First-principles data

HISS run on +2 charged peroxide defect (self-trapped holes) in amorphous indium gallium zinc oxide (In:Ga:Zn = 1:3:6), on atoms within a few Å of an O site at the top of the valence band, originally bonded to Ga at 1.87 Å, Zn at 1.94 Å, Zn at 1.95 Å, Zn at 2.24 Å (remark: a learned potential made the glass; not checked against measurements, and a related check on crystals missed; one site in one model) finished: transition level (+2/0) below Ec = 2.28 eV, transition level (+2/0) above Ev = 1.49 eV
r2SCAN run on holes self-trapped as a peroxide in the +2 charge state in amorphous indium gallium oxide (In:Ga atomic ratio 1:1), on atoms within a few Å of an O site at the top of the valence band, originally bonded to Ga at 1.87 Å, In at 2.04 Å, In at 2.23 Å (remark: a learned potential made the glass; not checked against measurements, and a related check on crystals missed; one site in one model) finished: transition level (+2/0) below Ec = 0.96 eV, transition level (+2/0) above Ev = 0.65 eV
DD-PBE0 run on low-density amorphous InGaZnO₄ (mass density 5.53 g/cm³) containing an H_i defect, 168-atom sample no. 8 (remark: a learned potential made the glass; not checked against measurements) finished: conduction band minimum minus the (+1/-1) transition level from the lowest formation energy over sites in each charge state (only the hydride included for -1) = -0.28 eV, EC − ε(+1/-1) with each charge state at its lowest-energy site = 0.11 eV
HSE06 run on F_O defect in a-In-Ga-O (In/Ga = 1/2), at an O site originally bonded to Ga at 1.86 Å, Ga at 1.87 Å, Ga at 2.06 Å (remark: a learned potential made the glass; not checked against measurements; one site in one model; includes a lasting rearrangement of the glass) finished: transition level (+1/-1) below Ec = -0.98 eV
r2SCAN run on an O vacancy in amorphous In-Ga-Zn oxide (In:Ga:Zn = 1:2:1), 171-atom sample no. 1 (remark: a learned potential made the glass; not checked against measurements; the RPA puts such levels lower in energy) finished: EC − ε(+2/0) with each charge state at its lowest-energy site = -0.39 eV
HSE06 (relaxed in HSE06) run on nitrogen substituting for oxygen in amorphous indium gallium zinc oxide (In:Ga:Zn = 2:1:1), at an O site originally bonded to Ga at 1.84 Å, Zn at 1.86 Å, In at 2.14 Å (remark: a learned potential made the glass; not checked against measurements, and a related check on crystals missed; one site in one model; includes a lasting rearrangement of the glass) finished: donor level (+1/0) below Ec = 0.18 eV, transition level (+1/-1) above Ev = 1.90 eV, donor level (+1/0) above Ev = 2.28 eV
HSE06 (relaxed in HSE06) run on interstitial H in amorphous Ga-Zn oxide (Ga:Zn = 5:1), 174-atom sample no. 7 (remark: a learned potential made the glass; not checked against measurements; the RPA puts such levels lower in energy) finished: conduction band minimum minus the (+1/-1) transition level from the lowest formation energy over sites in each charge state (only the hydride included for -1) = -0.30 eV, EC − ε(+1/-1) with each charge state at its lowest-energy site = -0.07 eV
HSE06 run on oxygen interstitial defect in amorphous In-Ga-Zn oxide of metal composition In:Ga:Zn = 4:1:1, at a site where it rests at charge 0 as a peroxide ion, with O bonded to Ga at 1.94 Å, Zn at 2.11 Å, In at 2.47 Å, and O bonded to In at 2.25 Å, In at 2.29 Å (remark: a learned potential made the glass; not checked against measurements, and a related check on crystals missed; a single hole may be bound too weakly; one site in one model) finished: acceptor level (0/-1) below Ec = 0.79 eV, double acceptor level (-1/-2) below Ec = 0.60 eV, acceptor level (0/-1) above Ev = 1.44 eV, double acceptor level (-1/-2) above Ev = 1.63 eV
DD-PBE0 run on interstitial O₂ molecule in a-InGaZnO of composition In:Ga:Zn = 1:1:2, at a site beside a void where it rests at charge 0 as a triplet O2 molecule, with O bonded to no metal, and O bonded to no metal (remark: a learned potential made the glass; not checked against measurements, and a related check on crystals missed; one site in one model; includes a lasting rearrangement of the glass) finished: transition level (0/-2) below Ec = 1.34 eV, acceptor level (0/-1) below Ec = 1.14 eV, double acceptor level (-1/-2) below Ec = 1.53 eV
HSE06 run on a vacancy of N beside a vacancy of N in free-standing monolayer h-BN (remark: the conduction band edge is a weakly bound state; such values missed their lab check) finished: double donor level (+2/+1) below Ec = 6.84 eV, donor level (+1/0) below Ec = 4.97 eV, acceptor level (0/-1) below Ec = 1.19 eV
HISS run on N_O defect in a-In-Zn-O (In/Zn = 1/3), at an O site originally bonded to Zn at 1.97 Å, Zn at 1.99 Å, Zn at 2.06 Å, In at 2.22 Å (remark: a learned potential made the glass; not checked against measurements, and a related check on crystals missed; one site in one model) finished: transition level (+1/-1) below Ec = 1.21 eV, transition level (+1/-1) above Ev = 1.83 eV
HISS run on oxygen interstitial defect in amorphous In-Ga-Zn oxide of metal composition In:Ga:Zn = 2:1:3, at a site where it rests at charge 0 as a peroxide ion, with O bonded to Ga at 1.91 Å, In at 2.38 Å, and O bonded to Zn at 2.01 Å, Zn at 2.02 Å, Zn at 2.15 Å (remark: a learned potential made the glass; not checked against measurements, and a related check on crystals missed; a single hole may be bound too weakly; one site in one model; includes a lasting rearrangement of the glass) finished: acceptor level (0/-1) below Ec = 0.31 eV, double acceptor level (-1/-2) below Ec = 2.07 eV, acceptor level (0/-1) above Ev = 2.69 eV, double acceptor level (-1/-2) above Ev = 0.93 eV
HSE06 (relaxed in HSE06) run on an O vacancy in amorphous Ga-Zn oxide (Ga:Zn = 2:1), mean over samples (remark: a learned potential made the glass; not checked against measurements; the RPA puts such levels lower in energy) finished: EC − ε(+2/0) with each charge state at its lowest-energy site = 0.32 eV
HSE06 (relaxed in HSE06) run on oxygen interstitial defect in amorphous In-Ga-Zn oxide of metal composition In:Ga:Zn = 3:1:1, at a site where it rests at charge 0 as a peroxide ion, with O bonded to In at 2.23 Å, In at 2.26 Å, and O bonded to In at 2.08 Å, Ga at 2.14 Å (remark: a learned potential made the glass; not checked against measurements, and a related check on crystals missed; the RPA puts such levels lower in energy; one site in one model) finished: transition level (0/-2) below Ec = 0.26 eV
HISS run on hydrogen interstitial defect in amorphous In-Ga-Zn oxide of metal composition In:Ga:Zn = 1:4:1, 174-atom sample no. 8 (remark: a learned potential made the glass; not checked against measurements) finished: conduction band minimum minus the (+1/-1) transition level from the lowest formation energy over sites in each charge state (only the hydride included for -1) = -0.16 eV, EC − ε(+1/-1) with each charge state at its lowest-energy site = 0.09 eV
HSE06 (relaxed in HSE06) run on nitrogen substituting for oxygen in amorphous indium gallium zinc oxide (In:Ga:Zn = 2:3:1), at an O site originally bonded to Ga at 1.88 Å, Ga at 2.02 Å, Zn at 2.12 Å, In at 2.22 Å (remark: a learned potential made the glass; not checked against measurements, and a related check on crystals missed; the RPA puts such levels lower in energy; one site in one model) finished: transition level (+1/-1) below Ec = 1.38 eV
HSE06 run on fluorine substituting for oxygen in amorphous indium gallium zinc oxide (In:Ga:Zn = 5:1:6), at an O site originally bonded to Ga at 1.82 Å, In at 2.15 Å, In at 2.16 Å (remark: a learned potential made the glass; not checked against measurements; one site in one model; may include the glass's own relaxation) finished: transition level (+1/-1) below Ec = -1.40 eV
DD-PBE0 run on N on O's site in amorphous In-Zn oxide (In:Zn = 1:2), at an O site originally bonded to Zn at 1.95 Å, Zn at 1.98 Å, In at 2.17 Å, In at 2.28 Å (remark: a learned potential made the glass; not checked against measurements, and a related check on crystals missed; a single hole may be bound too weakly; one site in one model) finished: donor level (+1/0) below Ec = 0.90 eV, acceptor level (0/-1) below Ec = 0.43 eV, donor level (+1/0) above Ev = 1.81 eV, acceptor level (0/-1) above Ev = 2.27 eV
r2SCAN run on O at an interstitial site in amorphous In-Ga oxide (In:Ga = 3:1 at. ratio), at a site where it rests at charge 0 as a peroxide ion, with O bonded to Ga at 2.04 Å, In at 2.14 Å, and O bonded to In at 2.16 Å, In at 2.32 Å, In at 2.40 Å (remark: a learned potential made the glass; not checked against measurements, and a related check on crystals missed; the RPA puts such levels lower in energy; one site in one model) finished: transition level (0/-2) below Ec = 0.38 eV
r2SCAN run on O interstitial in amorphous Ga₂O₃, at a site where it rests at charge 0 as a peroxide ion, with O bonded to Ga at 1.93 Å, Ga at 1.96 Å, and O bonded to Ga at 2.03 Å, Ga at 2.12 Å (remark: a learned potential made the glass; not checked against measurements, and a related check on crystals missed; the RPA puts such levels lower in energy; one site in one model) finished: transition level (0/-2) below Ec = 1.57 eV
HSE06 run on interstitial O in amorphous In-Zn oxide (In:Zn = 1:1), at a site where it rests at charge 0 as a peroxide ion, with O bonded to Zn at 2.04 Å, In at 2.19 Å, In at 2.21 Å, and O bonded to Zn at 2.16 Å, In at 2.23 Å (remark: a learned potential made the glass; not checked against measurements, and a related check on crystals missed; a single hole may be bound too weakly; one site in one model) finished: acceptor level (0/-1) below Ec = 0.50 eV, double acceptor level (-1/-2) below Ec = 0.66 eV, acceptor level (0/-1) above Ev = 1.44 eV, double acceptor level (-1/-2) above Ev = 1.28 eV
DD-PBE0 run on nitrogen substituting for oxygen in amorphous indium gallium zinc oxide (In:Ga:Zn = 10:1:1), at an O site originally bonded to Ga at 1.86 Å, In at 2.18 Å, In at 2.24 Å, In at 2.28 Å (remark: a learned potential made the glass; not checked against measurements, and a related check on crystals missed; a single hole may be bound too weakly; one site in one model) finished: donor level (+1/0) below Ec = 0.84 eV, acceptor level (0/-1) below Ec = 1.53 eV, donor level (+1/0) above Ev = 1.97 eV, acceptor level (0/-1) above Ev = 1.29 eV
DD-PBE0 run on N_O defect in a-In-Zn-O (In/Zn = 1/5), at an O site originally bonded to Zn at 2.00 Å, Zn at 2.11 Å, In at 2.15 Å, In at 2.21 Å (remark: a learned potential made the glass; not checked against measurements, and a related check on crystals missed; one site in one model) finished: transition level (+1/-1) below Ec = 0.69 eV, transition level (+1/-1) above Ev = 2.21 eV
HSE06 run on holes self-trapped as a peroxide in the +2 charge state in amorphous gallium zinc oxide (Ga:Zn atomic ratio 1:2), on atoms within a few Å of an O site at the top of the valence band, originally bonded to Zn at 1.86 Å, Zn at 1.87 Å, Zn at 1.87 Å (remark: a learned potential made the glass; not checked against measurements, and a related check on crystals missed; one site in one model) finished: transition level (+2/0) below Ec = 2.45 eV, transition level (+2/0) above Ev = 0.10 eV